rev-vdW-DF2 run on (111) face of bare gold, ordered monolayer of the amine C4H11N (R-NH2 → RNH2*, R = butyl), 5.49 molecules/nm², 2 per cell (remark: this kind of calculation missed its lab check; such tilts were far too large; without the herringbone reconstruction; not every molecule is bonded to the surface) finished: mean tilt of the tails from the surface normal = 14.5 degrees